First-principles data

Formula & Symmetry & Case & Functional & Remark & Result \\
\hline
bixbyite In2O3 & Ia-3 & interstitial Ni & r2SCAN with HSE06 band edges & a lower state may be missing; a charge may not be stable; the carriers may be the host's own; a further charge may be stable & highest stable charge q 4 e \\
TiN(111) covered by 2/3 ML O + 1/3 ML OH, both on the N sites that continue the bulk lattice & - & C atom (bonded to 3 H and C; one of 3 alike) of intact adsorbed GaEt3, at a coverage of 1.08/nm² & r2SCAN ΔSCF on r2SCAN+rVV10 geometries & not checked against measurements; an idealized termination; the hole is probably overscreened in this small cell & C 1s binding energy shift relative to C bonded to 3 H and C in gas-phase triethylgallium, after adding the work function of the adsorbate-free surface -1.88 eV; final-state (screening) part of the C 1s shift (relative to C bonded to 3 H and C in gaseous GaEt3, after adding the adsorbate-free surface's work function) -1.29 eV \\